With HSE06, we obtain for Mg3WN3 (Cmcm) a calculated HOMO-LUMO gap of 0.000 eV.